Calculated properties

Q: What does r²SCAN+rVV10 give for Co2AgCu3 (P4/mmm) (on the lattice of Pt2AgCu3)?
A: The density of states within about 0.2 eV of the Fermi energy is 0.468 states/eV per atom, the DOS spin polarization near E_F is -37.02 % and the largest local spin magnetic moment μ_spin is 1.928 Bohr magnetons.

Task: estimate the AM05 result for La₂Zn₅Al₃ (P4̄m2, No. 115) (P = 4.5 GPa) (remark: doubtful).
Answer: density of states within about 0.2 eV of the Fermi energy 0.384 states/eV per atom

Task: estimate the DFT (LDA) result for TiSnPtTe₆ (Cm, No. 8) ((010) plane strained biaxially by -1.2%).
Answer: density of states within about 0.2 eV of the Fermi energy 0.342 states/eV per atom

Q: What does DFT (LDA) give for WCo₃ (P4/mmm, No. 123)?
A: The density of states within about 0.2 eV of the Fermi energy is 1.105 states/eV per atom, the DOS spin polarization near E_F is -34.37 % and the largest local spin magnetic moment μ_spin is 1.594 Bohr magnetons.